At the vdW-DF-cx level, Si_Pb in plumbic oxide (Pnma) (1 of 8 replaced) (remark: doubtful: the average over energy may be far from the value at the Fermi level itself, and can even change the other way) shows a DOS near E_F (about ±0.4 eV) of 0.315 states/eV per atom.
At the HSE06 level, P substituting for Te (site 6 of 8) in Cd3Hg5Te8 (Cm) (1 in 16) shows a calculated widest gap in the density of states around E_F of 0.420 eV and a calculated occupied-unoccupied gap of 0.000 eV.